Computed values

interface between amorphous Al<sub>0.6</sub>La<sub>0.4</sub>O<sub>1.5</sub> and Ge | r2SCAN with hybrid band edges (remark: a learned potential made the glass; this method failed its lab check) | ΔE<sub>c</sub> (insulator relative to the semiconductor) 2.874 eV | ΔE<sub>v</sub> (hole barrier) 2.834 eV
Nb<sub>3</sub>Co on top of amorphous HfO<sub>2</sub> | DFT (r2SCAN) (remark: a learned potential made the glass) | metal work function after separation from the dielectric 3.871 eV | unrelaxed W<sub>ad</sub> 3.015 J m⁻²
cubic GaSb(110)/orthorhombic PdSe<sub>2</sub>(001) interface | r2SCAN+rVV10 with HSE06 band edges | valence band offset (film relative to the substrate) 0.25 eV
AgMg(110) on Ta-ended TaB2(0001) (aluminium diboride structure) | r2SCAN+rVV10 | ideal work of separation (W<sub>sep</sub>) 3.06 J m⁻² | interfacial work of adhesion (bounded above by 2γ of the metal) 2.18 J m⁻² | wetting angle 0 ° | equilibrium interfacial distance d<sub>0</sub> 2.43 angstrom
GeO<sub>2</sub>(101) (rutile type)–Pd(001) interface | r2SCAN+rVV10 (remark: this method failed a lab check: a work of adhesion's change between two substrates) | ideal work of separation (W<sub>sep</sub>) 1.63 J m⁻² | interfacial work of adhesion (bounded above by 2γ of the metal) 1.63 J m⁻² | wetting angle 103 °
orthorhombic PtGe<sub>2</sub>(010) on monoclinic ZrO<sub>2</sub>(11-1) | r2SCAN+rVV10 (remark: this method failed a lab check: work of separation) | separation work 0.86 J m⁻²
rhombohedral GeTe(11-20) on rhombohedral InF<sub>3</sub>(10-14) | r2SCAN+rVV10 | minimum interfacial distance 1.87 angstrom
Pb(111) on MoSi2(101) (molybdenum disilicide structure) | r2SCAN+rVV10 | ideal work of separation (W<sub>sep</sub>) 1.42 J m⁻² | interfacial work of adhesion (bounded above by 2γ of the metal) 0.93 J m⁻² | wetting angle 0 ° | equilibrium interfacial distance d<sub>0</sub> 2.33 angstrom
cubic BAs(110)/orthorhombic SrCaSi(001) interface | r2SCAN+rVV10 with HSE06 band edges | valence band offset (film relative to the substrate) -0.18 eV | conduction band offset (film relative to the substrate) 0.73 eV
IrSn in contact with GaN(000-1) | DFT (r2SCAN) | γ<sub>int</sub> 1.44 J m⁻²
TiSi on AlGaAs2(110) | r2SCAN with HSE06 band edges (remark: this method failed a lab check: a barrier's change between two contacts on one III–V crystal; this method failed a lab check: a barrier's change between two nitrides or other such compounds on Si or Ge) | n-SBH 0.86 eV | p-SBH 0.88 eV
Pd(001) on Ga2O3(100) (β-gallia structure) | r2SCAN+rVV10 (remark: this method failed a lab check: a work of adhesion's change between two substrates) | ideal work of separation (W<sub>sep</sub>) 1.04 J m⁻² | interfacial work of adhesion (bounded above by 2γ of the metal) 1.04 J m⁻² | wetting angle 120 °